NaInS<sub>2</sub> (10-11) covered by SnS<sub>2</sub> (0001) by r2SCAN+rVV10 with HSE06 band edges => valence band step from NaInS<sub>2</sub> to SnS<sub>2</sub> -1.24 eV, conduction band step from NaInS<sub>2</sub> to SnS<sub>2</sub> -1.76 eV